vacant O site near the interface of amorphous Al2O3 on bixbyite-phase In2O3(001), 2.5 Å into the bixbyite In2O3 from interface 2, at a site bonded to 4 In, Fermi level at the VBM of bixbyite In2O3, against O2 molecules | DFT (r2SCAN) (remark: one site in one model; not checked against measurements) | E_f (q = +2) 0.36 eV | E_f (q = +1) 2.25 eV | E_f (q = 0) 4.28 eV
gas-phase formation of WCl3F3 and HF from WCl2F4 and HCl by protonolysis | ωB97X-D3(BJ) | ΔS‡ (298 K, 1 bar, singlet path, vs. separated reactants) -143.1 J/(mol K) | ZPE correction to the singlet barrier height measured from the isolated reactants 2.1 kJ/mol
AlN, silicon replacing aluminum neighboring boron replacing aluminum (Si_Al–B_Al), charge 0, spin 1/2, about C1 symmetry, nucleus: Al with 4 N at 1.88 to 1.95 Å, 3.21 Å from the atom with the most spin | hybrid DFT (HSE06) (remark: the isotropic part lacks core polarization) | isotropic component of the aluminum-27 hyperfine interaction 88.2 MHz | b(²⁷Al) = (A∥ − A_iso)/2 3.15 MHz
BN (space group F-43m), Be on B's site next to a vacancy of N, charge +2 | DFT (r2SCAN) (remark: such values missed their lab check, which had only other elements) | initial-state B 1s core-level binding-energy shift relative to the perfect crystal, averaged over 3 atoms 2.4 Å from the defect center 2.09 eV | initial-state B 1s core-level binding-energy shift relative to the perfect crystal, averaged over 3 atoms 3.1 Å from the defect center 0.83 eV
gaseous Sn(NH2)2, name: diamidotin | G0W0@ωB97X-D3(BJ)//ωB97X-D3(BJ) | binding energy of the occupied level numbered 1 from the HOMO, degenerate sets counted once 9.0 eV
amorphous In-Ga-Zn oxide (In:Ga:Zn = 3:2:1), In atom (bonded to 6 O at 2.11 to 2.39 Å), defect-free, quenched sample 4 | r²SCAN with semicore states (remark: such values missed their lab check, which had only other elements; a learned potential made the glass) | ¹¹⁵In C_Q 275 MHz
VSi2 (space group P6222), C trapped at a vacancy of V, C next to 4 Si and 1 V, including the vacancy's formation, C taken from CH4 with release of H2, removed V referred to the pure element | DFT (r2SCAN) (remark: not checked against measurements) | heat of solution without zero-point correction 6.47 eV | ZPE-corrected solution energy 5.91 eV
GaAs (space group #216), Be_i at the As-terminated core of the 90° Shockley partial, Burgers vector 1/6⟨112⟩, line along ⟨110⟩, glide plane (111), core structure: glide set, with the double-period reconstruction, one defect per 16.0 Å of line | DFT (r2SCAN) | nearest-neighbor distance of Be in bulk, q = +2 2.41 Å | q_Löwdin(Be), bulk, defect charge +2 1.48 e
slab of Pca2_1 Hf0.5Zr0.5O2(111) in contact on both sides with the (111) surface of short-circuited platinum electrodes, 6 cation planes thick, ordered alloy, fcc Pt strained to fit the film, abrupt single-domain model, polarization counted from cubic fluorite, polarized from bottom to top, with one O vacancy just under cation plane 3 from the bottom (by its place in the cubic fluorite), on a site that is threefold in the bulk, one per 45 Å², neutral cell | LDA on r²SCAN+rVV10 geometries (remark: not checked against measurements; an electrode reconstructed; includes a local reversal of the film's polarization; the defect may be spread over several sites; includes a change in the film far from the defect; includes a slide or shear of the stack; includes the electrode's rearranging) | formation energy of a vacancy with respect to O2 at 0 K, without correction 4.12 eV
W(110)-(2×1)-O (θ = 1/2, 3-fold hollow sites), surface W atom (bonded to 2 O and 10 W, and to S of the adsorbate; 1.2 Å below the adsorbate-free surface's top heavy atom) beside the adsorbed product of the step H2S → SH* + H* (H2S dissociates at a bond to H), coverage = 0.88/nm2 | r²SCAN+rVV10 (remark: the product may have lower forms) | W-O bond length (min) 2.04 Å | longest W–O bond 2.08 Å | W-W bond length (min) 2.67 Å | max. W-W bond distance 3.22 Å | substrate–adsorbate bond distance d(W–S) 2.87 Å
W interface diffusion at the Ru(0001) ∥ TiN(111) CSL interface (Ti termination), 16:13 coincidence cell, rotation angle 13.9°, TiN strained by 0.3% and 0.3% | DFT (r2SCAN) (remark: this method missed its lab check; an idealized interface) | Q ∥ [2-1-10] (incl. any defect formation) 4.36 eV | Q ∥ [01-10] (incl. any defect formation) 4.36 eV | activation energy in the easiest direction minus the bulk value -0.91 eV | lowest grain-boundary diffusion activation energy relative to bulk, including the segregation energy -1.02 eV
glassy In2O3, In atom (bonded to 6 O; 3.66 Å from the defect) at an O vacancy (charge +2; the missing O was bonded to 4 In; nearest metals In at 2.3 Å, In at 2.5 Å, In at 2.5 Å, In at 2.7 Å and In at 3.7 Å) | HSE06 on r²SCAN geometries (remark: such values missed their lab check, which had only other elements; a learned potential made the glass) | ¹¹⁵In C_Q 168 MHz